DFT results

- CsGaS3 [P21/c], at 300 K: r2SCAN+rVV10 wavenumber below which modes carry 50% of the heat in a polycrystal with 100 nm grains 34 1/cm, wavenumber below which modes carry 90% of the heat in a polycrystal with 100 nm grains 129 1/cm
- K₅CuPoO₂ [P4/mmm], T/K = 300: r2SCAN+rVV10 wavenumber below which modes carry 50% of the heat in a polycrystal with 100 nm grains 64 1/cm, wavenumber below which modes carry 90% of the heat in a polycrystal with 100 nm grains 126 1/cm
- SrGa₄S₇ [Pmn2₁], T/K = 300: DFT (r2SCAN) wavenumber below which modes carry 50% of the heat in a polycrystal with 100 nm grains 35 1/cm, wavenumber below which modes carry 90% of the heat in a polycrystal with 100 nm grains 155 1/cm
- Ba4In2Se2S5 [P4/mbm], at 600 K: r2SCAN+rVV10 wavenumber below which modes carry 50% of the heat in a polycrystal with 100 nm grains 37 1/cm, wavenumber below which modes carry 90% of the heat in a polycrystal with 100 nm grains 96 1/cm
- RbPd₂O₃ [R-3m], T/K = 300: DFT (r2SCAN) wavenumber below which modes carry 50% of the heat in a polycrystal with 100 nm grains 132 1/cm, wavenumber below which modes carry 90% of the heat in a polycrystal with 100 nm grains 278 1/cm
- ScNbO₄ [C2/m], T/K = 300: DFT (r2SCAN) wavenumber below which modes carry 50% of the heat in a polycrystal with 100 nm grains 101 1/cm, wavenumber below which modes carry 90% of the heat in a polycrystal with 100 nm grains 347 1/cm
- YAsS₃ [Ama2], T/K = 300: r2SCAN+rVV10 wavenumber below which modes carry 50% of the heat in a polycrystal with 100 nm grains 46 1/cm, wavenumber below which modes carry 90% of the heat in a polycrystal with 100 nm grains 160 1/cm
- Sr₂O(CN₂) [R-3m], T/K = 300: DFT (r2SCAN) wavenumber below which modes carry 50% of the heat in a polycrystal with 100 nm grains 82 1/cm, wavenumber below which modes carry 90% of the heat in a polycrystal with 100 nm grains 174 1/cm
- BaAu₂GeS₄ [C222₁], T/K = 300: DFT (r2SCAN) wavenumber below which modes carry 50% of the heat in a polycrystal with 100 nm grains 35 1/cm, wavenumber below which modes carry 90% of the heat in a polycrystal with 100 nm grains 75 1/cm
- RbMnAs [P4/nmm], T/K = 300: r2SCAN+rVV10 wavenumber below which modes carry 50% of the heat in a polycrystal with 100 nm grains 57 1/cm, wavenumber below which modes carry 90% of the heat in a polycrystal with 100 nm grains 115 1/cm
- RbLaMo₂O₈ [P4/nnc], T/K = 300: DFT (r2SCAN) wavenumber below which modes carry 50% of the heat in a polycrystal with 100 nm grains 59 1/cm, wavenumber below which modes carry 90% of the heat in a polycrystal with 100 nm grains 184 1/cm
- CoCr2Se4 [C2/m], at 300 K: DFT (r2SCAN) wavenumber below which modes carry 50% of the heat in a polycrystal with 100 nm grains 70 1/cm, wavenumber below which modes carry 90% of the heat in a polycrystal with 100 nm grains 151 1/cm
- BaRuIrO₆ [P312], T/K = 600: DFT (r2SCAN) wavenumber below which modes carry 50% of the heat in a polycrystal with 100 nm grains 67 1/cm, wavenumber below which modes carry 90% of the heat in a polycrystal with 100 nm grains 273 1/cm
- KPrF₄ [Pnma], T/K = 600: DFT (r2SCAN) wavenumber below which modes carry 50% of the heat in a polycrystal with 100 nm grains 60 1/cm, wavenumber below which modes carry 90% of the heat in a polycrystal with 100 nm grains 156 1/cm
- Sr2DyRuO6 [P21/c], at 600 K: DFT (r2SCAN) wavenumber below which modes carry 50% of the heat in a polycrystal with 100 nm grains 63 1/cm, wavenumber below which modes carry 90% of the heat in a polycrystal with 100 nm grains 210 1/cm
- Li₄TiO₄ [Cmcm], T/K = 300: DFT (r2SCAN) wavenumber below which modes carry 50% of the heat in a polycrystal with 100 nm grains 124 1/cm, wavenumber below which modes carry 90% of the heat in a polycrystal with 100 nm grains 301 1/cm